First-principles data

* elementary step CH3CH(CH3)OH* → CH3CH(CH2)OH* + H* on the Ru(0001) surface precovered by 1.9 chd nm⁻², 1.59 nm² cell, chd: 1,3-cyclohexadiene: RPBE//rev-vdW-DF2 (remark: the clean surface's cell may differ in width) ΔETS relative to the clean surface (gas-phase reference for both) 0.53 eV
* dissociation of adsorbed SiH3Cl into adsorbed SiH2Cl and H on Br-covered, Si-terminated tetragonal MoSi2(112) (6.5 Br nm⁻²), 1.24 nm² surface supercell: r2SCAN+rVV10//rev-vdW-DF2 (remark: the same calculation in rev-vdW-DF2 missed its lab check on clean surfaces' barriers; the layer has a lower arrangement that the search missed; the barrier may be too high, as the path starts above the reactants' lowest state; the surface itself rearranges; the layer rearranges into a higher form than its reference, and a lower one may exist; it binds differently on the clean surface) ΔETS relative to the clean surface (gas-phase reference for both) 0.53 eV
* reaction Rh(C2H4)2(acac)* → Rh(C2H4)(acac)* + C2H4* on Rh(211) precovered with 7.9 O per nm², 1.78 nm² cell, acac: acetylacetonate: RPBE//rev-vdW-DF2 (remark: the surface itself rearranges; DFT didn't follow the whole path; it binds differently on the clean surface) ΔETS relative to the clean surface (gas-phase reference for both) 1.94 eV
* reaction NH3* + Br* → NH2* + HBr* on Mo(321) precovered with 6.3 Br per nm², 1.11 nm² surface supercell: RPBE//rev-vdW-DF2 (remark: it binds differently on the clean surface; the clean surface's value is doubtful) ΔETS relative to the clean surface (gas-phase reference for both) 1.69 eV